Computed values

threefold vacancy beside Ti in polar HfO2 at Δμ(O) = −2 eV
functional: VASP (HSE06 single points, Freysoldt)
remark: Fermi level 2 eV below the conduction edge
energy of formation: 3.99 eV